HISS predicts that a Si dangling bond (backed by three Si, a model of the Pb1 centre) near the interface of SiO2 on Si(001) (model 2) (1.1 Å into the Si from interface 2) (remark: one site in one model; the same calculation in HSE06 failed its lab check) has a +1/0 trap level above the silicon valence band edge of 0.15 eV.